Calculated properties

Si3Ge (space group P-4m2) with 12.5% of the Ge atoms replaced by Bi (1.5×10²¹ cm⁻³) (atomically ordered alloy, neutral dopants on a regular lattice, r2SCAN cell of the dopant-free crystal, SOC off) was studied in TASK on r²SCAN geometries (remark: not checked against measurements), where its band velocity at the Fermi surface normalized to the undoped band's (corrected for the dopant array's band folding) equals 1.04, its Bloch spectral weight of the unfolded band at the Fermi level E_F equals 87 %, its Bi contribution to the band at the Fermi level equals 11 % and its replaced-atom character of the undoped band at the Fermi surface equals 4.5 %.